Q: What does LDA give for anatase TiO2:Zr (5 Zr_Ti per 8 f.u.) (one quasi-random cell, stress-free, space group P2, the ideal anatase cell's axes a ≤ b, single domain at 0 K and fixed strain) (remark: the same calculation in r2SCAN+rVV10 missed its lab check)?
A: The mean zero-frequency dielectric permittivity ε(0) is 22.8, the zero-frequency relative permittivity along a is 25.4, the static dielectric constant along b is 25.4 and the εc(0) is 17.8.

Q: What does r2SCAN give for P42/nmc-phase Hf0.5Zr0.5O2 (tetragonal) (clamped to the polar phase's (001) plane at -1% biaxial strain, in its own lowest orientation, one quasi-random Hf16Zr16O64 cell) (remark: the same calculation in r2SCAN+rVV10 missed its lab check)?
A: The average clamped static dielectric constant is 60.5, the clamped out-of-plane static dielectric constant with the c axis lying in the film plane is 88.5, the smallest principal static relative permittivity, strain-clamped is 17.4, the intermediate principal value of the clamped static dielectric tensor is 75.6 and the largest principal low-frequency dielectric constant, clamped (fixed strain) is 88.6.

Task: estimate the r2SCAN+rVV10 result for tetragonal (P42/nmc) ZrO2 with La on 6.25% of the cation sites and compensating vacancies on 1.56% of the O sites (clamped to the polar phase's (001) plane at -2% biaxial strain, in its own lowest orientation, one quasi-random Zr30La2O63 cell) (remark: this method missed its lab check; functionals disagree widely).
Answer: average clamped static dielectric constant 68.9, out-of-plane static permittivity at constant strain, with the four-fold axis perpendicular to the film 20.5, smallest principal static relative permittivity, strain-clamped 20.4, intermediate principal value of the clamped static dielectric tensor 51.1 and largest principal low-frequency dielectric constant, clamped (fixed strain) 135.2

Task: estimate the r2SCAN+rVV10 result for polar orthorhombic (Pca21) ZrO2 with Be on 3.12% of the cation sites and compensating vacancies on 1.56% of the O sites (stress-free, one quasi-random Zr31BeO63 cell).
Answer: average clamped static dielectric constant 25.6, static dielectric constant along the long a axis at fixed strain 21.3, static dielectric constant along b at fixed strain 26.9 and static dielectric constant parallel to the polarization axis c at constant strain 28.8

Q: What does r2SCAN+rVV10 give for P21/c HfO2 (clamped to the polar phase's (001) plane at -2% biaxial strain, in its own lowest orientation) (remark: not checked against measurements)?
A: The average clamped static dielectric constant is 16.5, the static relative permittivity perpendicular to the film plane, strain held fixed, long axis along the normal and twofold axis lying in the plane is 14.3, the orientationally averaged ε∞ is 4.62, the smallest principal static relative permittivity, strain-clamped is 13.8, the intermediate principal value of the clamped static dielectric tensor is 17.4 and the largest principal low-frequency dielectric constant, clamped (fixed strain) is 18.4.

Task: estimate the r2SCAN+rVV10 result for vacancy-compensated Gd-doped HfO2 (monoclinic, P21/c) with 12.5% Gd on cation sites and 3.12% vacancies on O sites (clamped to the polar phase's (001) plane at 0% biaxial strain, in its own lowest orientation, one quasi-random Hf28Gd4O62 cell) (remark: not checked against measurements).
Answer: average clamped static dielectric constant 17.2, static relative permittivity perpendicular to the film plane, strain held fixed, long axis along the normal and twofold axis lying in the plane 15.1, orientationally averaged ε∞ 4.50, smallest principal static relative permittivity, strain-clamped 14.8, intermediate principal value of the clamped static dielectric tensor 18.1 and largest principal low-frequency dielectric constant, clamped (fixed strain) 18.7

Task: estimate the HSE06 result for tetragonal (P42/nmc) HfO2 with Yb on 12.5% of the cation sites and compensating vacancies on 3.12% of the O sites (stress-free, one quasi-random Hf28Yb4O62 cell) (remark: the same calculation in r2SCAN+rVV10 missed its lab check; the tetragonal cell is distorted, and is tetragonal only on average; the cell is held, and may deform if free; nearer to cubic than to tetragonal).
Answer: average clamped static dielectric constant 26.2, smallest principal static relative permittivity, strain-clamped 23.8, intermediate principal value of the clamped static dielectric tensor 26.2 and largest principal low-frequency dielectric constant, clamped (fixed strain) 28.6

Task: estimate the r2SCAN+rVV10 result for Lu-Nb co-doped m-Hf0.5Zr0.5O2 (P21/c), 12.5 cat% Lu and 12.5 cat% Nb (stress-free, one quasi-random Hf12Zr12Lu4Nb4O64 cell).
Answer: average clamped static dielectric constant 19.9, smallest principal static relative permittivity, strain-clamped 15.9, intermediate principal value of the clamped static dielectric tensor 21.0 and largest principal low-frequency dielectric constant, clamped (fixed strain) 22.8